DFT results

crystal  space group  case  theory  remark  result
LaLuO6SiZn  R3, no. 146  -  HSE06  -  theoretical min. direct gap 6.483 eV
Al3Rh  Cmcm, no. 63  -  r2SCAN  -  dimensionless electron–phonon coupling λ_el-ph 0.359; 300 K electron mean free path 10.30 nm
Cd2S3SeZn2  C2, no. 5  -  PBEsol  doubtful  static dielectric constant ε_0 10.0
Al2AsIn2PSb2  Cm, no. 8  -  LDA  -  E_f -0.21 eV atom⁻¹
ordered MgSe0.5Te0.5  R-3m, no. 166  -  LAK  -  E_f -1.01 eV atom⁻¹
NaRhTe2  R-3m, no. 166  -  PBEsol  -  lowest zone-centre optic mode frequency (negative when imaginary) 90.31 cm-1
SrCaNBr  R3m  -  PBEsol  -  directionally averaged long-wavelength refractive index 2.271; birefringence (n_e − n_o) -0.045
Mg7S2Se3Te2  R3m, no. 160  -  HSE12s  -  cell volume per atom 27.1 Å³/atom
F5PdRb2  P4/mmm, no. 123  biaxially strained by -1.2% in the (100) plane  rev-vdW-DF2  -  strain-induced change in total energy 1.582 meV atom⁻¹; average in-plane normal stress (+ tensile, − compressive) -1.097 GPa
Nb2Pd3  Immm, no. 71  uniaxially strained by -3% along [010]  PBEsol  -  cell volume per atom 15.4 Å³/atom
Ta3Cr5  P4/mmm  -  LAK  doubtful: it includes the strain energy of another functional's geometry  E_f 0.36 eV atom⁻¹
Hf2TiN  P63/mmc  -  OFR2  -  electronic density of states near the Fermi level (within about 0.2 eV) 0.840 states/eV per atom